Computed values

titanium nitride (Fm-3m), ordered alloy with O on 1 of 8 N sites, neutral Ti8N7O cell of symmetry Fm-3m, in tension along [100], other stresses relaxed by DFT-PBEsol => true tensile stress (at 1% tensile strain) 5.32 GPa, true tensile stress (at 2.5% tensile strain) 12.0 GPa, true tensile stress (at 5% tensile strain) 20.2 GPa, true tensile stress (at 7.5% tensile strain) 26.0 GPa, true tensile stress (at 10% tensile strain) 29.6 GPa, true tensile stress (at 12.5% tensile strain) 30.8 GPa
amorphous indium gallium zinc oxide with an atomic ratio of In:Ga:Zn = 1:4:1, H atom (neighbours Ga at 1.61 Å (which has 3 O), Ga at 2.05 Å (4 O); nearest O at 2.51 and 2.55 Å) at an O vacancy holding two H (charge +2; as one H on metal and a hydroxyl; the missing O was bonded to 2 Ga and 1 Zn; nearest metals Ga at 1.8 Å, Ga at 1.9 Å, Zn at 2.6 Å, Ga at 2.9 Å and Ga at 3.7 Å) by LAK on r2SCAN geometries (remark: such values missed their lab check, which had only other elements; a learned potential made the glass) => quadrupole coupling C_Q of ²H 0.083 MHz, field-gradient asymmetry η 0.04
cubic scandium oxide, Vac_{O}–Al_{Sc} pair, charge 0, on the Sc site with 6 O at 2.12 Å, atom: Al with 5 O at 1.90 to 1.97 Å, part of the defect by r2SCAN ΔSCF (remark: such values missed their lab check, which had only other elements) => core-level Al 2p binding-energy shift (relative to Al on Sc's site at charge 0) -0.49 eV, initial-state part of the Al 2p shift (relative to Al on Sc's site at charge 0) -0.02 eV, final-state (screening) part of the Al 2p shift (relative to Al on Sc's site at charge 0) -0.47 eV
α-quartz SiO2(10-10) with 7.6 vicinal silanols per nm², after adsorbing 0.8 HF per nm², lateral cell area of 1.31 nm² by r2SCAN+rVV10 => mean Bader charge before the modification (surface Si bonded to 1 F of the added atoms) 3.36 e, mean Bader charge after the modification (surface Si bonded to 1 F of the added atoms) 3.37 e, mean length of the intact back bonds to O before the modification (surface Si bonded to 1 F of the added atoms) 1.612 Å, mean length of the intact back bonds to O after the modification (surface Si bonded to 1 F of the added atoms) 1.602 Å
ordered GeSe0.75S0.25 (P-1), In_{Ge} defect, ordered alloy, host site 2i (neighbors: 1 × S, 2 × Se, ⟨d⟩ = 2.53 Å) by DFT-HSE06 (remark: not checked against measurements) => highest stable charge 1 e, lowest stable charge -1 e
Ti72N18O10 with an amorphous structure, amorphized by a melt-quench cycle by DFT-PBEsol (remark: a learned potential made the glass) => shortest distance from O to the nearest O 2.39 Å, shortest distance from O to the nearest N 2.46 Å, shortest distance from O to the nearest Ti 1.88 Å, shortest distance from N to the nearest N 2.65 Å, shortest distance from N to the nearest Ti 1.90 Å, shortest distance from Ti to the nearest Ti 2.37 Å
monoclinic gallium oxide, P_{O} defect, at the O site with 3 Ga neighbors (average distance 1.91 Å), spin moment 0 μB in the +1 charge state and 1 μB in the 0 charge state, with the +1 charge state in a metastable structure by DFT-r2SCAN (remark: a lower electronic state was found; one charge is never the lowest (negative U); such energies were too low in their lab check) => vertical photoionization energy (electron release from charge 0) 2.85 eV
Rh(CH2CHCH) adsorbate on the RhAl(110) slab with mixed Al–Rh termination and a pre-existing Al adlayer of 11.9 atoms/nm², simulation cell of 1.01 nm² in the surface plane by rev-vdW-DF2 (remark: this method missed its lab check on clean surfaces) => formation energy (against Rh(s), CH4(g) and H2(g)) 1.07 eV
orthorhombic perovskite lead zirconate (Pbam), Ce_{Zr} defect by DFT-r2SCAN (remark: this charge state isn't settled) => distance from the Ce atom to its nearest neighbour, O (charge +1) 2.18 Å, displacement of the Ce atom from the lattice site (charge +1) 0.03 Å, distance from the Ce atom to its nearest neighbour, O (charge 0) 2.18 Å, displacement of the Ce atom from the lattice site (charge 0) 0.02 Å, distance from the Ce atom to its nearest neighbour, O (charge -1) 2.25 Å, displacement of the Ce atom from the lattice site (charge -1) 0.06 Å
hydroxylated hexagonal La2O3(0001) with a surface OH concentration of 10.0 × 10¹⁴ cm⁻², reaction O-Ta(NtBu)(NEt2)2* + H2O → O-Ta(NtBu)(NEt2)(OH)* + HNEt2 (co-reactant's ligand exchange; following O-H* + Ta(NtBu)(NEt2)3 → O-Ta(NtBu)(NEt2)2* + HNEt2; the grafted Ta is bonded to one O and one OH of the surface), 1.20 nm² slab cell by r2SCAN+rVV10 (remark: this method missed its lab check on barriers; the barrier may be largely the molecule's release from another site) => activation barrier (from the adsorbed state) 0.24 eV, transition-state energy (relative to the separated reactants) -0.61 eV, reverse barrier (from the adsorbed products) 0.36 eV, overall barrier (largest rise from any state to a later one, desorption included) 0.52 eV
(111) face of bare platinum, ordered monolayer of the amine C8H19N (R-NH2 → RNH2*, R = octyl) by BEEF-vdW on rev-vdW-DF2 geometries (remark: this kind of calculation missed its lab check) => packing density with the lowest energy per molecule (out of 3.75, 4.28 and 5) 3.75 molecules/nm²
zinc-blende indium phosphide, H_{i}–P_{In} pair, charge +1, C3v symmetry, atom: the defect's H, with 1 P as neighbours by DFT-r2SCAN (remark: further local modes may be missing) => single-atom (Einstein) wavenumber (stiffest axis, with all other atoms held) 2303 cm-1, single-atom (Einstein) wavenumber (middle axis, with all other atoms held) 739 cm-1, single-atom (Einstein) wavenumber (softest axis, with all other atoms held) 738 cm-1
the reaction WOF* → WF* + O* on Si-terminated tetragonal WSi2(112) precovered with 9.6 O per nm², 1.24 nm² cell by RPBE//rev-vdW-DF2 (remark: the surface itself rearranges; the layer rearranges into a higher form than its reference, and a lower one may exist; the layer has a lower arrangement that the search missed; the barrier may be too high, as the path starts above the reactants' lowest state; the saddle has no imaginary mode on a rigid slab; the search may have missed a lower arrangement of the layer; may include a further rebuilding of the surface; the barrier may be too low, as DFT didn't follow the whole path) => activation barrier from the adsorbed reactant 2.02 eV
Be at an W site in a-Ni55W45, site average by DFT-r2SCAN (remark: a learned potential made the glass) => magnetic moment of Be 0 μB, distance from Be to its nearest atom 2.27 Å
amorphous indium gallium zinc oxide with an atomic ratio of In:Ga:Zn = 2:1:1, In atom (with a share of the trapped electrons; neighbours O at 2.19, 2.23, 2.25 and 2.26 Å; nearest metal Ga at 2.61 Å; 1.61 Å from the defect) at an O vacancy (charge 0; the missing O was bonded to 1 In and 2 Ga; nearest metals In at 1.6 Å, Ga at 1.7 Å, Ga at 2.2 Å, Zn at 3.4 Å and Zn at 3.5 Å) by r2SCAN ΔSCF (remark: not checked against measurements; a learned potential made the glass) => core-level In 3d binding-energy shift (relative to its element's mean in the defect-free film) -0.08 eV
ordered Hf0.5Zr0.5O2 (Pc), Si_{Hf}–Al_{Hf} pair, alloy with ordered site occupancies, energetically preferred defect structure taken separately for each charge by DFT-HSE06 (remark: not checked against measurements) => lowest principal value of the elastic dipole (positive if it expands the crystal) (charge -1, Fermi level at the valence band top) -12.7 eV, middle principal value of the elastic dipole (positive if it expands the crystal) (charge -1, Fermi level at the valence band top) 5.5 eV, highest principal value of the elastic dipole (positive if it expands the crystal) (charge -1, Fermi level at the valence band top) 12.4 eV
B at the coincidence interface of Ru(0001) with N-terminated wurtzite AlN(000-1), one solute atom per 0.76 nm², matched at 4:3 surface cells, rotated by 30°, AlN strained by 0.5% and 0.5% by DFT-r2SCAN (remark: not checked against measurements; an idealized interface, with no sites tried inside the AlN) => free-surface segregation energy from an interstitial site in bulk Ru (negative if bound) (solute on the Ru fracture surface) -1.19 eV
TaI5(ads) → TaI4(ads) + I(ads) on Al-terminated Al3Ta(110), C2H5-precovered at 5.0 nm⁻², simulation cell of 1.4 nm² in the surface plane by r2SCAN+rVV10//rev-vdW-DF2 (remark: the same calculation in rev-vdW-DF2 missed its lab check on clean surfaces' barriers; the layer rearranges into a higher form than its reference, and a lower one may exist; it binds differently on the clean surface) => energy of the transition state less that on the clean surface, both relative to the gas 2.09 eV
4H-SiC (P63mc), Ga on Si's site next to a vacancy of C, in its lowest form at each charge by DFT-HSE06 (remark: not checked against measurements) => change in formation energy at a hydrostatic volume change of -1.5% (charge 0) 36 meV, change in formation energy at a hydrostatic volume change of +1.5% (charge 0) -47 meV, change in formation energy at -2% biaxial strain in the (001) plane (charge 0) -207 meV, change in formation energy at +2% biaxial strain in the (001) plane (charge 0) 30 meV, change in formation energy at -1% strain under uniaxial stress along [100] in the most favourable orientation (charge 0) -53 meV, change in formation energy at +1% strain under uniaxial stress along [100] in the most favourable orientation (charge 0) 1 meV
monoclinic HfO2 (P21/c), interstitial Mg, charge +2, no free-carrier scattering, 1e20 defects/cm³ by HSE06 (partly with r2SCAN force constants) + T-matrix and Boltzmann transport (remark: the same calculation in r2SCAN missed its lab check on dopants that give free carriers; the defect's scattering is probably a little low; the host's anharmonic force constants fit less well than usual) => mean phonon-defect scattering rate (1.5 THz) 3.1 ns⁻¹, mean phonon-defect scattering rate (2 THz) 12 ns⁻¹, mean phonon-defect scattering rate (3 THz) 68 ns⁻¹, mean phonon-defect scattering rate (4 THz) 82 ns⁻¹, mean phonon-defect scattering rate (6 THz) 120 ns⁻¹, mean phonon-defect scattering rate (8 THz) 110 ns⁻¹
zinc-blende indium antimonide, K_{In} defect by r2SCAN+rVV10 with HSE06 band edges (remark: a further charge may be stable; this method missed its lab check) => only stable charge 0.00 e
c-boron arsenide, Ru_{i} defect, in the lowest-lying minimum on its diffusion path by DFT-PBEsol (remark: not checked against measurements) => relaxation volume (charge 0) 15.0 Å³
2H-phase MoTe2 (P63/mmc) with 1% Br-for-Te substitution (dopant concentration 2.6×10²⁰ cm⁻³), 3D bulk layered phase, charge-neutral ordered dopants, undoped r2SCAN+rVV10 cell, dopant site with only a mirror plane (m), no spin-orbit by r2SCAN on r2SCAN+rVV10 geometries (remark: not checked against measurements; another form is close in energy, and other methods may prefer it) => magnetic moment per dopant 1 μB, magnetic moment on Br 0.01 μB, magnetic moment on Br's neighbors 1.18 μB
Rh(100) with adsorbed Rh(CH2CHCH2) by optB88-vdW//rev-vdW-DF2 (remark: the same calculation in rev-vdW-DF2 missed its lab check) => formation energy (against Rh(s), CH4(g) and H2(g)) 2.38 eV